[revTPSS] L21 Fe2TiGa: formation energy per atom = -0.41 eV atom⁻¹
[DFT (r2SCAN)] MgTi3 (P63/mmc, no. 194): formation energy per atom = 0.15 eV atom⁻¹
[HSEsol] Bi2Sn3Te6 (R-3m): formation energy per atom = -0.27 eV atom⁻¹
[r2SCAN+D4] HgSb2 (P-3m1): formation energy per atom = 0.10 eV atom⁻¹
[DFT (r2SCAN)] pyrochlore Cd2Ru2O7: formation energy per atom = -1.21 eV atom⁻¹
[DFT (r2SCAN)] Al5Sb3Te3 (Cm, no. 8): formation energy per atom = -0.38 eV atom⁻¹
[hybrid DFT (HSE06)] CaZn4Se5 (P3m1, no. 156): formation energy per atom = -1.06 eV atom⁻¹
[r2SCAN+rVV10] Sc5SbTe4 (I4/m, no. 87): formation energy per atom = -1.28 eV atom⁻¹
[DFT (r2SCAN)] TiCoGa (P-62m): formation energy per atom = -0.47 eV atom⁻¹
[DFT (r2SCAN)] Nb2MoOs (F-43m, no. 216): formation energy per atom = -0.15 eV atom⁻¹
[DFT (LDA)] La2N (R-3m): formation energy per atom = -1.04 eV atom⁻¹
[DFT (r2SCAN)] BiMg2VO6 (Pnma, no. 62): formation energy per atom = -2.48 eV atom⁻¹
[DFT (r2SCAN)] Sr4Ir6O19 (I23, no. 197): formation energy per atom = -1.56 eV atom⁻¹
[r2SCAN+D4] 1T-hafnium diselenide: formation energy per atom = -1.55 eV atom⁻¹
[DFT (r2SCAN)] Hf4MoIr3 (I4/mmm, no. 139): formation energy per atom = -0.89 eV atom⁻¹
[DFT (r2SCAN)] Sc5Sn3 (P63/mcm, no. 193): formation energy per atom = -0.75 eV atom⁻¹
[DFT (r2SCAN)] Sc3AgO (I4/mcm, no. 140): formation energy per atom = -1.48 eV atom⁻¹
[r2SCAN+U] CaNiAs2O7 (P-1, no. 2): formation energy per atom = -1.83 eV atom⁻¹
[DFT (r2SCAN)] Ca2Sn3O8 (P63mc): formation energy per atom = -2.27 eV atom⁻¹
[DFT (r2SCAN)] BaY2S4 (Pnma, no. 62): formation energy per atom = -2.49 eV atom⁻¹
[r2SCAN+U] Fe6Ti4O15 (P-1, no. 2): formation energy per atom = -2.40 eV atom⁻¹
[rev-vdW-DF2] Rb2OsO2F4 (I4/mmm, no. 139): formation energy per atom = -2.14 eV atom⁻¹
[r2SCAN+rVV10] TlGeF3 (P1, no. 1): formation energy per atom = -2.13 eV atom⁻¹
[DFT (r2SCAN)] CaTiTeO6 (P312, no. 149): formation energy per atom = -2.44 eV atom⁻¹
[hybrid DFT (HSE06)] NaP4N7 (C2/c, no. 15): formation energy per atom = -0.53 eV atom⁻¹
[r2SCANh] anti-Ruddlesden–Popper Ca4As2O (I4/mmm, no. 139): formation energy per atom = -1.97 eV atom⁻¹
[DFT (r2SCAN)] TaPt (P4/mmm): formation energy per atom = -0.69 eV atom⁻¹
[DFT (r2SCAN)] Cu5GaP (P4/mmm, no. 123): formation energy per atom = -0.08 eV atom⁻¹
[DFT (r2SCAN)] Gd4O4Se3 (Cm, no. 8): formation energy per atom = -3.04 eV atom⁻¹
[PBE0] CsMgPdF5 (Imma, no. 74): formation energy per atom = -2.70 eV atom⁻¹
[r2SCAN+rVV10] Li2CaHfF8 (I-4, no. 82): formation energy per atom = -3.90 eV atom⁻¹
[DFT (r2SCAN)] Sr3Pd3Cd (Cmcm, no. 63): formation energy per atom = -0.61 eV atom⁻¹